formula & space group & case & theory & remark & result \\
\hline
PuMn$_{2}$ & P6$_{3}$/mmc, No. 194 & - & PBEsol & doubtful & lowest Γ-point phonon frequency excluding acoustic modes (imaginary reported as negative) 51.13 cm^-1 \\
UAgGa & P6$_{3}$/mmc, No. 194 & - & SevenNet-0 (machine-learned potential) & - & lowest Γ-point phonon frequency excluding acoustic modes (imaginary reported as negative) -50.55 cm^-1 \\
C$_{7}$H$_{12}$Cl$_{6}$N$_{6}$O$_{6}$ & C2, No. 5 & at 1 GPa & rVV10 & - & lowest Γ-point phonon frequency excluding acoustic modes (imaginary reported as negative) 51.24 cm^-1 \\
NpIr$_{2}$Si$_{2}$ & P4/nmm, No. 129 & under uniaxial strain of +1.5% in the [001] direction & PET-OMat-S (machine-learned potential) & not the ground state & lowest Γ-point phonon frequency excluding acoustic modes (imaginary reported as negative) 60.12 cm^-1 \\
C$_{20}$H$_{13}$Br$_{2}$N & P-1, No. 2 & - & PET-OMat-S+D3(BJ) (machine-learned potential) & - & lowest Γ-point phonon frequency excluding acoustic modes (imaginary reported as negative) 24.76 cm^-1 \\
ordered KBr$_{0.8}$I$_{0.2}$ & C2/m, No. 12 & - & PET-MAD-S 1.6 (machine-learned potential) & - & lowest Γ-point phonon frequency excluding acoustic modes (imaginary reported as negative) 42.59 cm^-1 \\
IrNbSr₂O₆ & Fm3̄m, cubic & - & SevenNet-l3i5 (machine-learned potential) & - & lowest Γ-point phonon frequency excluding acoustic modes (imaginary reported as negative) -130.8 cm^-1 \\
Zn$_{3}$MgO & Pm-3m, No. 221 & - & PBEsol & - & lowest Γ-point phonon frequency excluding acoustic modes (imaginary reported as negative) -182.0 cm^-1 \\
Zn2HgSe2Te & Cm & - & Stillinger-Weber (force field) & - & lowest Γ-point phonon frequency excluding acoustic modes (imaginary reported as negative) 67.69 cm^-1 \\
B$_{2}$PAs & R3m, No. 160 & (10-10) in-plane biaxial strain of +2.4%, no out-of-plane cell relaxation & PBEsol & - & lowest Γ-point phonon frequency excluding acoustic modes (imaginary reported as negative) 178.7 cm^-1; average electronic part of the relative permittivity 9.755; long-wavelength index of refraction (isotropic average) 3.123 \\
HfMoNb & P4/nmm, No. 129 & - & PBEsol & - & lowest Γ-point phonon frequency excluding acoustic modes (imaginary reported as negative) 13.17 cm^-1 \\
Fe$_{3}$Pd$_{4}$ & R3, No. 146 & - & MACE-MPA-0 (machine-learned potential) & - & lowest Γ-point phonon frequency excluding acoustic modes (imaginary reported as negative) 98.08 cm^-1 \\
Zn$_{2}$GeO$_{4}$ & R-3, No. 148 & - & PBEsol & - & lowest Γ-point phonon frequency excluding acoustic modes (imaginary reported as negative) 62.01 cm^-1 \\
IrRu$_{8}$ & I4/mmm, No. 139 & - & SevenNet-l3i5 (machine-learned potential) & - & lowest Γ-point phonon frequency excluding acoustic modes (imaginary reported as negative) 66.35 cm^-1 \\
C18H16S2 & P21/c & - & rVV10 & - & lowest Γ-point phonon frequency excluding acoustic modes (imaginary reported as negative) 33.20 cm^-1 \\
LuV2O6 & C2/m & - & SevenNet-0 (machine-learned potential) & doubtful: it relaxed to a cell whose proportions differ from the given one's by over 8% & lowest Γ-point phonon frequency excluding acoustic modes (imaginary reported as negative) -144.2 cm^-1 \\